When Ir2BC3 (space group Fmm2) is calculated with SCAN+rVV10, the density of states within about 0.4 eV of the Fermi energy is 0.169 states/eV per atom.
When HfTaMo2O8 (space group #12) is calculated with MS-PBEl, the density of states within about 0.4 eV of the Fermi energy is 0.225 states/eV per atom, the DOS spin polarization near E_F is 99.51 % and the maximum local spin moment is 2.118 μB.
We ran PBEsol on Ti5Cu6Al (space group #71) (-0.8% (010) biaxial strain) and found that its density of states within about 0.4 eV of the Fermi energy is 0.940 states/eV per atom, its DOS spin polarization near E_F is 6.36 %, its maximum local spin moment is 0.730 μB, its E(ε) − E(0) is 0.681 meV atom⁻¹ and its average in-plane normal stress (+ tensile, − compressive) is -0.835 GPa.
We ran r²SCAN on Sc4GeSe3 (space group Pmmm) and found that its density of states within about 0.4 eV of the Fermi energy is 0.430 states/eV per atom and its energy per atom referenced to the I4/mmm atomic arrangement is 10.52 meV atom⁻¹.
We ran TASK on Ti2VReS8 (space group Imm2) and found that its density of states within about 0.4 eV of the Fermi energy is 0.289 states/eV per atom.
We ran PBEsol on Al8N2P4SbAs (space group #42) (+3% uniaxial strain parallel to [001]) and found that its density of states within about 0.4 eV of the Fermi energy is 0.084 states/eV per atom, its E(ε) − E(0) is 3.309 meV atom⁻¹ and its axial stress under uniaxial loading (tensile positive) is 1.923 GPa.
We ran WC on CuCo2Al3 (space group I4/mmm) (+6.75% shear strain between [100] and [001]) and found that its density of states within about 0.4 eV of the Fermi energy is 0.507 states/eV per atom.
When CrPt2Cd (space group #123) (+2.4% strain along [110], no Poisson relaxation) is calculated with PBEsol, the density of states within about 0.4 eV of the Fermi energy is 0.729 states/eV per atom, the maximum local spin moment is 2.194 μB, the E(ε) − E(0) is 7.206 meV atom⁻¹ and the axial stress under uniaxial loading (tensile positive) is 6.144 GPa.
When Ni4Sn3Sb (space group #8) is calculated with optPBE-vdW, the density of states within about 0.4 eV of the Fermi energy is 0.479 states/eV per atom.
When LaFe2Ga (space group P63/mmc) (spins alternating (11-20) planes) is calculated with r²SCAN, the density of states within about 0.4 eV of the Fermi energy is 0.870 states/eV per atom, the maximum local spin moment is 2.535 μB and the E − E_FM (reference started ferromagnetic) is 142.2 meV per Fe atom.
We ran r²SCAN on Fe3CoPd2Ni6 (space group #99) (+1% (110) biaxial strain) and found that its density of states within about 0.4 eV of the Fermi energy is 0.619 states/eV per atom, its DOS spin polarization near E_F is -48.11 %, its maximum local spin moment is 3.314 μB, its E(ε) − E(0) is 2.812 meV atom⁻¹ and its average in-plane normal stress (+ tensile, − compressive) is 3.756 GPa.
We ran GFN1-xTB (tight binding) on ZrNbMo2S8 (space group P-6m2) (remark: doubtful: it relaxed to a cell whose proportions differ from the given one's by over 8%) and found that its density of states within about 0.4 eV of the Fermi energy is 0.365 states/eV per atom.
When Ca2NiO3F (space group P4/nmm) is calculated with r²SCAN+rVV10, the density of states within about 0.4 eV of the Fermi energy is 0.165 states/eV per atom, the DOS spin polarization near E_F is 65.12 % and the maximum local spin moment is 0.831 μB.
When Sc7Ni2Te2 (space group Imm2) is calculated with HSE06, the density of states within about 0.4 eV of the Fermi energy is 0.588 states/eV per atom.
When In4GaAlN3As3 (space group #8) (at 15 GPa) is calculated with optB88-vdW (remark: doubtful: the cell's symmetry or starting geometry may have kept it from a lower structure), the density of states within about 0.4 eV of the Fermi energy is 0.192 states/eV per atom.
When Co3AsO8 (space group R-3m) (at 10 GPa) is calculated with r²SCAN (remark: doubtful: the average over energy may be far from the value at the Fermi level itself, and can even change the other way), the density of states within about 0.4 eV of the Fermi energy is 0.525 states/eV per atom.
We ran MS-B86bl on Ag2Cu4Ni3Sn3 (space group #156) and found that its density of states within about 0.4 eV of the Fermi energy is 0.392 states/eV per atom.
We ran HSE06 on FePt3Ni2 (space group P-1) (C2/m order) and found that its density of states within about 0.4 eV of the Fermi energy is 0.345 states/eV per atom, its DOS spin polarization near E_F is -27.65 % and its maximum local spin moment is 3.518 μB.
When C12H8Br2AuN4 (space group #2) is calculated with r²SCAN+D3(BJ) (remark: doubtful: a missing or small moment may come from starting with too little spin, or none), the density of states within about 0.4 eV of the Fermi energy is 0.104 states/eV per atom.
We ran r²SCAN on GdNbSe4 (space group #15) and found that its density of states within about 0.4 eV of the Fermi energy is 0.111 states/eV per atom, its DOS spin polarization near E_F is 8.16 % and its maximum local spin moment is 6.776 μB.
When La3Cu4Al4 (space group #217) (in the La3Cu4Sn4 lattice) is calculated with r²SCAN, the density of states within about 0.4 eV of the Fermi energy is 0.470 states/eV per atom.
We ran r²SCAN on Mo2IrNiSi2 (space group F-43m) (at 4 GPa) and found that its density of states within about 0.4 eV of the Fermi energy is 0.895 states/eV per atom.
We ran r²SCAN on Pd3PtNi6 (space group #6) (Pm configuration, 54% heteroatomic pairs) and found that its density of states within about 0.4 eV of the Fermi energy is 0.888 states/eV per atom, its DOS spin polarization near E_F is -65.31 % and its maximum local spin moment is 1.010 μB.
We ran MS-B86bl on YRu4Pb6 (space group #121) (in the YRu4Sn6 lattice) and found that its density of states within about 0.4 eV of the Fermi energy is 0.621 states/eV per atom.
When MnNi2 (space group #11) (+3% uniaxial strain parallel to [100]) is calculated with PBEsol, the density of states within about 0.4 eV of the Fermi energy is 1.273 states/eV per atom, the maximum local spin moment is 2.822 μB, the E(ε) − E(0) is 6.038 meV atom⁻¹ and the axial stress under uniaxial loading (tensile positive) is 5.795 GPa.
We ran LDA on Li3MgRu4Zn4 (space group #8) and found that its density of states within about 0.4 eV of the Fermi energy is 0.513 states/eV per atom.
We ran mTASK on MgCr3VTe8 (space group #160) and found that its density of states within about 0.4 eV of the Fermi energy is 0.324 states/eV per atom, its DOS spin polarization near E_F is 46.96 % and its maximum local spin moment is 3.666 μB.
When Ca2CrP3 (space group #2) (-3% (001) biaxial strain) is calculated with AM05, the density of states within about 0.4 eV of the Fermi energy is 0.463 states/eV per atom.
When Hf2TiPd2Ni2Sb4 (space group #6) (at 4 GPa) is calculated with BLYP, the density of states within about 0.4 eV of the Fermi energy is 0.401 states/eV per atom.
When Sc8In2AlGa (space group Imm2) (+4.5% biaxial strain in the (100) plane) is calculated with HSE06, the density of states within about 0.4 eV of the Fermi energy is 0.838 states/eV per atom.
We ran vdW-DF-C09 on Sc3Ti3Rh4In6 (space group #38) (in the Hf3Sc3Rh4In6 lattice) and found that its density of states within about 0.4 eV of the Fermi energy is 0.679 states/eV per atom.
We ran r²SCAN on Mn5B3 (space group I4/mcm) and found that its density of states within about 0.4 eV of the Fermi energy is 0.435 states/eV per atom, its DOS spin polarization near E_F is 33.29 %, its polycrystalline shear modulus in the Voigt-Reuss-Hill approximation is 167.2 GPa, its Young's modulus E in the Hill approximation is 389.6 GPa, its c11 is 435.7 GPa and its c12 is 44.05 GPa.